[r²SCAN] amorphous InGaZnO4 (cooled at 270 K/ps), O atom (bonded to 3 In and 1 Zn; 3.91 Å from the defect) at an O vacancy holding two H (charge 0; as two H on metals; the missing O was bonded to 2 Ga and 1 Zn; nearest metals Zn at 1.8 Å, Ga at 2.0 Å, Ga at 2.2 Å, In at 3.6 Å and Zn at 3.7 Å) (remark: not checked against measurements; a learned potential made the glass; includes a lasting rearrangement of the glass; with the core hole its sign may differ): initial-state O 1s core-level binding energy shift relative to the O average in the defect-free film = -0.32 eV, initial-state O 1s core-level shift (CLS) from the same atom's binding energy in the pristine structure = -0.07 eV